Calculated properties

| formula | symmetry | system | theory | remark | result | experiment |
|---|---|---|---|---|---|---|
| tetragonal VIr | - | gold on the vanadium site (Au_V), 1 in 16 | HISS | - | density of states within about 0.4 eV of the Fermi level 0.596 states/eV per atom | - |
| BaLa2PdO5 | P4/mbm | P substituting for O (6-fold site), 1 in 20 | HSE06 hybrid DFT | - | computed widest gap near the Fermi level 1.718 eV; computed gap between filled and empty levels 1.044 eV; net spin moment of the cell 1 μB; largest spin moment on one atom 0.324 μB | - |
| RuCu | - | (11-20) film, about 8 Å thick, with Co for the outermost Ru | DFT-LDA | - | density of states within about 0.2 eV of the Fermi level 1.349 states/eV per atom; spin polarisation near the Fermi level -10.00 %; largest spin moment on one atom 1.455 μB | - |
| Pt2Au(110) | No. 139 | 4.0 Å film | HSE06 hybrid DFT | - | work function 5.71 eV | - |
| MnPd10(100) | No. 12 | 13.4 Å film | HSE06 hybrid DFT | - | computed band gap 0.00 eV | - |
| D022 titanium trialuminide | - | - | r2SCAN meta-GGA | - | lattice constant a 11.47 Å; lattice constant c 8.557 Å | a = 3.846, c = 8.607 Å |
| TiMo2NbSe8 | No. 25 | neutral titanium on the molybdenum site (Ti_Mo) (site 2 of 2), 24-atom cell | r²SCAN+rVV10 | - | mean outward shift of the defect site's first shell of neighbours 0.016 Å; largest shift of a host atom 0.106 Å | - |
| Rb2PoCl6(101) | No. 87 | 6.0 Å film | r2SCAN meta-GGA | - | electron affinity 3.22 eV | - |
| ZnSiN2 | R3m | neutral Zn interstitial, 28-atom cell, from the pure elements | DFT-LDA | doubtful: it includes the strain energy of another functional's geometry | formation energy 4.90 eV | - |
| La5Ag2In | I4/mcm | neutral La interstitial, 32-atom cell, from the pure elements | r²SCAN+SOC | doubtful: it includes the strain energy of another functional's geometry | formation energy 1.02 eV | - |
| Mg4Zr5 | No. 139 | neutral zirconium vacancy (V_Zr) (next to 6 Mg and 6 Zr), 27-atom cell, Zr-rich | PET-OMat-S (machine-learned potential) | - | formation energy 1.42 eV | - |
| LaMn2B2 | No. 69 | - | DFT (PBEsol) | - | density of states within about 0.4 eV of the Fermi level 0.777 states/eV per atom; spin polarisation near the Fermi level -8.93 %; largest spin moment on one atom 1.390 μB | - |
| Nb2IrRh | No. 123 | neutral niobium on the iridium site (Nb_Ir), 32-atom cell, from the pure elements | PET-OMAD-S (machine-learned potential) | - | formation energy 1.93 eV | - |
| RbAuC2(110) | No. 123 | 6.3 Å film | HSE06 hybrid DFT | - | computed smallest direct gap 3.321 eV | - |
| La3NbO7 | No. 63 | scandium on the lanthanum site (Sc_La) (4-fold site), 1 in 12 | HSE06 hybrid DFT | - | computed widest gap near the Fermi level 4.366 eV; computed gap between filled and empty levels 4.366 eV | undoped La3NbO7 (phase not stated): band gap 3.9 eV (powder) |
| cesium hexachlororuthenate(IV) | No. 225 | - | MGGAC | - | largest spin moment on one atom 1.519 μB | - |
| La2Co4SiGeN2 | Amm2 | - | DFT (PBEsol) | - | net magnetic moment 0.15 μB per atom | - |
| CoGa2(001) | No. 63 | 17.2 Å film | r2SCAN meta-GGA | - | mean distance to the nearest neighbour 2.403 Å; distance between the film's outermost nuclei 15.39 Å; shortest distance between two atoms 2.302 Å | - |
| MgGeN2 | I-42d | (110) surface, 8.3 Å film | DFT-LDA | - | ionization potential 5.47 eV | - |
| BeZnTe2 | No. 31 | selenium on the tellurium site (Se_Te) (next to 1 Be and 3 Zn), 1 in 16 | r2SCAN meta-GGA | - | lattice constant a 4.135 Å; lattice constant b 8.286 Å; lattice constant c 5.861 Å; mean distance from the doped site to its 4 nearest neighbours 2.429 Å; change in volume per atom -1.433 % | - |
| Rb3RhF6 | No. 2 | neutral rubidium vacancy (V_Rb) (7-fold site), 30-atom cell, from the pure elements | r²SCAN+D3(BJ) | - | formation energy 3.96 eV | - |
| MgPtSn | No. 189 | nickel on the platinum site (Ni_Pt) (next to 3 Mg and 6 Sn), 1 in 9 | mBEEF | - | density of states within about 0.4 eV of the Fermi level 0.335 states/eV per atom | - |
| YRu2CP | No. 15 | lanthanum on the yttrium site (La_Y), 1 in 6 | rev-vdW-DF2 | - | density of states within about 0.4 eV of the Fermi level 0.368 states/eV per atom | - |
| RuRhCo | No. 107 | - | r²SCAN+rVV10 | - | density of states within about 0.4 eV of the Fermi level 1.144 states/eV per atom; spin polarisation near the Fermi level -8.51 %; largest spin moment on one atom 1.948 μB | - |